* c-boron nitride, hydrogen-hydrogen pair (H_i–H_i), charge 0, C3v symmetry, local vibrational mode: the highest of 3, mainly a stretch of N-H: DFT (r2SCAN) single-mode anharmonic fundamental ν_01 3742 cm^-1, first-overtone band position including anharmonicity 7432 cm^-1, anharmonic fundamental frequency with H replaced by D 2728 cm^-1, anharmonicity-corrected H/D isotopic wavenumber ratio 1.372, (ν_anh − ν_harm)/ν_harm -1.9 %
* α-SnO in P4/nmm, Na on Sn's site next to interstitial H, charge 0, C1 symmetry, local vibrational mode: the highest of 3, mainly a stretch of O-H: DFT (r2SCAN) (remark: the neighbours' giving way would lower it by roughly 1%) single-mode anharmonic fundamental ν_01 3116 cm^-1, first-overtone band position including anharmonicity 5944 cm^-1, anharmonic fundamental frequency with H replaced by D 2322 cm^-1, anharmonicity-corrected H/D isotopic wavenumber ratio 1.342, (ν_anh − ν_harm)/ν_harm -7.7 %